Simulation summary

At the DFT (r2SCAN) level, CdBe2O3 in R-3c shows an average volume per atom of 12.0 Å³/atom.
At the DFT (r2SCAN) level, the (151) surface plane of orthorhombic IrRh4Zr in Cmmm shows a vacuum work function of 4.48 eV.